- elemental iron [I4/mmm], -2% biaxial strain in the (100) plane: DFT (PBEsol) net magnetic moment μ 0.00 Bohr magnetons per atom [experiment: Fe (bct, I4/mmm): saturation moment per atom = 2.2 μB (40 K, 0.8 nm film on MgO(001), Au capped, polarised neutron reflection)]
- ScMn5Sn2C2 [I4/mmm], +0.75% biaxial strain in the (110) plane: DFT (PBE) net magnetic moment μ 1.54 Bohr magnetons per atom